DFT results

compound & space group & system & method & theoretical energy band gap [eV] \\
\hline
ordered Ba0.5Sr1.5AlNbO6 & I4mm & - & HSE06@PBE & 2.51 \\
BAlPSb & P3m1 & at 4 GPa & r²SCAN & 0.00 \\